Pt4LaSi2 [P4_2/mnm, #136] / PBE / formation enthalpy -0.92 eV atom⁻¹
OsMn3O6 [P1, #1] / r2SCAN+U / formation enthalpy -1.76 eV atom⁻¹
YAlF6 [Fm-3m] / r2SCAN0 / formation enthalpy -4.26 eV atom⁻¹
Nb9Ti4 [I4/m, #87] / r2SCAN / formation enthalpy 0.06 eV atom⁻¹